DFT results

HSE06 predicts that the Pb_Zn defect in zinc oxide (ZnO) (neutral charge state) has a distance from Pb to O (the 3 nearest O) of 2.27 Å, a stretching force constant between Pb and O (the 3 nearest O) of 6.7 eV/Å², a distance from Pb to O (the 4th nearest O) of 2.40 Å and a stretching force constant between Pb and O (the 4th nearest O) of 3.6 eV/Å².